First-principles data

We ran r2SCAN+rVV10 on CoPt4SnSe12 (space group C2/m) (no spin) and found that its theoretical density is 8.21 g/cc, its cohesive energy of the solid is 4.05 eV atom⁻¹ and its N(EF) is 0.202 per eV per atom. When cubic YZrPd2 (space group Fm-3m) is calculated with DFT-PBE, the theoretical density is 8.07 g/cc, the formation energy with respect to competing phases is 102 meV atom⁻¹, the cohesive energy of the solid is 5.13 eV atom⁻¹ and the N(EF) is 0.88 per eV per atom. Measurements on BaVS3 (hexagonal, P63/mmc) find a density of 4.28 g/cm³ (X-ray diffraction). When BaVS3 (space group Cmc21) is calculated with r2SCAN+rVV10, the theoretical density is 4.22 g/cc, the formation energy with respect to competing phases is 3 meV atom⁻¹ and the cohesive energy of the solid is 4.96 eV atom⁻¹. When SrNi3O6 (space group Cm) is calculated with r2SCAN+rVV10, the theoretical density is 5.01 g/cc and the cohesive energy of the solid is 4.92 eV atom⁻¹. We ran rev-vdW-DF2 on ZrNBr (space group Pmmn) and found that its theoretical density is 4.74 g/cc and its formation energy with respect to competing phases is 44 meV atom⁻¹. We ran DFT-r2SCAN on tetragonal Pt8In2Si (space group P4/mmm) and found that its theoretical density is 17.15 g/cc, its formation energy with respect to competing phases is 3 meV atom⁻¹, its cohesive energy of the solid is 5.53 eV atom⁻¹ and its N(EF) is 0.69 per eV per atom. When tetragonal BaNdMn2O5 (space group P4/mmm) is calculated with DFT-r2SCAN, the theoretical density is 6.52 g/cc, the formation energy with respect to competing phases is -44 meV atom⁻¹ and the N(EF) is 0.08 per eV per atom. When hexagonal ordered U2Se0.5S0.5 (space group P-6m2) is calculated with DFT-r2SCAN, the theoretical density is 14.48 g/cc, the formation energy with respect to competing phases is 25 meV atom⁻¹, the cohesive energy of the solid is 5.60 eV atom⁻¹ and the N(EF) is 1.40 per eV per atom.